- GeTiO3 (space group Pm-3m): B3LYP theoretical min. direct gap 3.683 eV
- Al2SeS, sheet, on the lattice of Ga2SeS: PW91 theoretical bandgap energy 2.0 eV
- KBiCl4, sheet: PBEsol (remark: doubtful) electron effective mass 0.64 m0
- ordered Sc0.75In0.125Al0.125N (space group Pmmm, #47), -1.5% uniaxial strain along [100]: PBE cell volume per atom 11 Å^3/atom
- WMo3S8 (space group P-6m2), +0.75% uniaxial strain along [11-20]: GFN1-xTB (tight binding) (remark: doubtful: it relaxed to a cell whose proportions differ from the given one's by over 8%) electron effective mass 0.88 m0
- Ba2HgFeS4 (space group P4/mmm, #123), -0.5% biaxial strain in the (110) plane: PBEsol theoretical bandgap energy 0.0 eV
- Zr3Mo4Mn6B (space group P63/mmc, #194): PBE largest on-site spin moment 2.650 μB
- ordered Sr0.5Ca0.5HfO3 (space group Fm-3m, #225): rSCAN (remark: doubtful: it includes the strain energy of another functional's geometry) ΔHf -3.7 eV/atom